DFT results

formula & space group & case & method & WF [eV] & observed \\
\hline
Pt11Ge6 & C222 & (101) surface & r²SCAN & 5.1 & - \\
orthorhombic ZrPdAgAu (010) & Pmn2$_{1}$ & - & r²SCAN & 4.4 & - \\
tetragonal Zr$_{6}$Pd$_{2}$Hg (001) & I4/mmm & - & r²SCAN & 4.0 & - \\
cubic PdSn$_{2}$ (110) & Fm-3m & - & r²SCAN & 4.5 & - \\
antiperovskite Fe$_{3}$InN (111) & - & - & r²SCAN & 4.8 & - \\
tetragonal HfTaSi (001) & I4/mmm & - & r²SCAN & 3.2 & - \\
Ni2B & I4/mcm & (101) surface, no spin & r²SCAN & 4.9 & - \\
tetragonal CuAu (112) & I4$_{1}$/amd & - & r²SCAN & 5.0 & - \\
W5Si3-type pentavanadium trisilicide (100) & - & - & r²SCAN & 3.6 & - \\
tetragonal LiRh$_{8}$CuIn$_{10}$ (310) & P4/m & - & r2SCAN+rVV10 & 4.5 & - \\
TiMnAl & Imma & (013) surface & r²SCAN & 4.0 & - \\
tetragonal V$_{3}$Tc$_{2}$ (001) & I4/mmm & - & r²SCAN & 3.9 & - \\
cubic Sc$_{3}$MgN (210) & Pm-3m & - & r2SCAN+rVV10 & 3.1 & - \\
VRu3Ir2 & Cmcm & (010) surface & r²SCAN & 4.9 & - \\
hexagonal Mo$_{5}$N$_{6}$ (11-20) & P6$_{3}$/mcm & - & r²SCAN & 4.0 & - \\
tetragonal ZrCo$_{2}$Al$_{5}$ (114) & I4/mmm & - & r²SCAN & 4.5 & - \\
tetragonal ScRu$_{4}$Ga$_{4}$ (110) & I4mm & - & r²SCAN & 4.4 & - \\
tetragonal La$_{2}$Bi (112) & I4/mmm & - & r2SCAN+rVV10 & 3.1 & - \\
orthorhombic V$_{3}$NiO (130) & Cmcm & spin-unpolarized & r²SCAN & 4.2 & - \\
rhombohedral Ni$_{3}$Ga$_{3}$Ge (0001) & R-3m & spin-unpolarized & r²SCAN & 5.0 & - \\
tetragonal Mo$_{3}$B$_{2}$ (111) & P4/mbm & - & r²SCAN & 4.8 & - \\
orthorhombic NiCuSb$_{2}$ (013) & Pmma & spin-unpolarized & r²SCAN & 4.5 & - \\
Y2Ni4Ga3 & Cmce & (101) surface, no spin & r²SCAN & 4.1 & - \\
orthorhombic NiB (nickel monoboride) & Cmcm & (110) face, spin-unpolarized & RPBE & 4.6 & - \\
hexagonal HgHf$_{2}$Zr$_{2}$N$_{3}$ (10-12) & P6$_{3}$/mmc & - & r²SCAN & 3.1 & - \\
Mo2N & P63/mmc & (10-10) surface & r²SCAN & 4.7 & Mo2N (phase not stated): work function 5.33 eV \\
orthorhombic ZrGeSi (001) & Cmcm & - & PBEsol & 4.2 & - \\
BaSrScGaSnO3 & P4/nmm & (102) surface & PBEsol & 2.4 & - \\
hexagonal YGa$_{2}$ (10-12) & P6/mmm & - & r²SCAN & 3.5 & - \\
trigonal V$_{2}$C (vanadium hemicarbide) & P-3m1 & (0001) face & r²SCAN & 4.8 & - \\
orthorhombic Ca$_{2}$NiSi$_{3}$ (011) & Fddd & spin-unpolarized & r²SCAN & 3.8 & - \\
Co6GeSi & P-6m2 & (11-20) surface & r²SCAN & 4.5 & - \\